DFT results

Calculations on a neutral Sb-on-P antisite (site 2 of 3) in Ga7P3As2Sb2 [Cm] (42-atom cell) with HSE yield a theoretical largest eigenvalue gap in the neighborhood of the Fermi level of 0.274 eV and a theoretical highest occupied to lowest unoccupied eigenvalue gap of 0.274 eV. Calculations on a Bi dopant on a Te site (site 1 of 4) in Al3InTe4 [P63mc, #186] (site fraction 1/24) with rVV10 (remark: doubtful: the moment doesn't fit the electron count, so bands are partly filled on this k-mesh) yield a theoretical largest eigenvalue gap in the neighborhood of the Fermi level of 0.294 eV and a theoretical highest occupied to lowest unoccupied eigenvalue gap of 0.000 eV. Calculations on a neutral Hf vacancy (site 2 of 3) in Hf3ZrS6Se2 [P3m1] (48-atom cell) with rVV10 yield a theoretical largest eigenvalue gap in the neighborhood of the Fermi level of 0.536 eV and a theoretical highest occupied to lowest unoccupied eigenvalue gap of 0.536 eV. With AM05, we obtain for F substituting for O (site 2 of 6) in LaTiNbO6 [C2] (1 in 24) a theoretical largest eigenvalue gap in the neighborhood of the Fermi level of 3.044 eV and a theoretical highest occupied to lowest unoccupied eigenvalue gap of 0.344 eV. Calculations on an Al dopant on a Zn site (site 2 of 3) in Zn3HgCd3Te7 [Cm, #8] (site fraction 1/9) with r²SCAN yield a theoretical largest eigenvalue gap in the neighborhood of the Fermi level of 1.009 eV and a theoretical highest occupied to lowest unoccupied eigenvalue gap of 0.000 eV. With HSE, we obtain for a Ni dopant on a S site (site 4 of 8) in AsS2 [P21, #4] (site fraction 1/16) a theoretical largest eigenvalue gap in the neighborhood of the Fermi level of 1.789 eV and a theoretical highest occupied to lowest unoccupied eigenvalue gap of 1.789 eV. Calculations on a K dopant on a Sr site (site 2 of 2) in ZrHf3Sr4O12 [P-1, #2] (site fraction 1/8) with HSE yield a theoretical largest eigenvalue gap in the neighborhood of the Fermi level of 5.335 eV, a theoretical highest occupied to lowest unoccupied eigenvalue gap of 0.000 eV, a net spin magnetic moment per cell of 1 μ_B and a largest single-site spin moment (m_max) of 0.106 μ_B. Calculations on AlSc5N6 [Pmmm, #47] with r2SCAN+D3(BJ) yield a theoretical largest eigenvalue gap in the neighborhood of the Fermi level of 0.527 eV and a theoretical highest occupied to lowest unoccupied eigenvalue gap of 0.527 eV.